At the DFT-PBEsol level, CdNaKO₂ (space group #12) shows an electron effective mass m* of 0.29 mₑ.

According to DFT-r2SCAN, AlInCu₂S₃Se (space group #1) has an electron effective mass m* of 0.17 mₑ.

According to r2SCAN+SOC, CaBaSbF (space group #129) has an electron effective mass m* of 0.74 mₑ.

At the mTASK level, BiMgNa (space group #216) shows an electron effective mass m* of 0.10 mₑ.

At the r2SCAN+SOC level, TlSrCsCl₆ (space group #149) shows an electron effective mass m* of 1.32 mₑ.

At the DFT-r2SCAN level, ordered Mg₀.₇₅Hg₀.₂₅Te (space group #6) shows an electron effective mass m* of 0.17 mₑ.

According to DFT-PBEsol, CuNa₂RbSe₂ (space group #107) has an electron effective mass m* of 0.31 mₑ.

At the DFT-r2SCAN level, Ge₃N₂O₃ (space group #63) shows an electron effective mass m* of 0.23 mₑ.

At the DFT-r2SCAN level, CdZn₅MgO₇ (space group #8) shows an electron effective mass m* of 0.20 mₑ.

According to DFT-PBEsol, SbGaO₂S (space group #99) has an electron effective mass m* of 0.30 mₑ.

At the DFT (LDA) level, SnHgCs₂Te₄ (space group #121) shows an electron effective mass m* of 0.25 mₑ.

According to DFT-r2SCAN, AlGa₂In₃N₆ (space group #25) has an electron effective mass m* of 0.11 mₑ.

At the DFT-r2SCAN level, Cd₃BeSe₄ (space group #121) shows an electron effective mass m* of 0.13 mₑ.

At the mTASK level, AlCd₂NaSe₃S (space group #8) shows an electron effective mass m* of 0.24 mₑ.

According to DFT-PBEsol, Cu4SnSiS6 (space group Cm) (remark: doubtful: the gap is so narrow that the bands may be inverted) has an electron effective mass m* of 0.12 mₑ.

At the rMGGAC level, Al₂K₂Se₃Te (space group #5) shows an electron effective mass m* of 0.32 mₑ.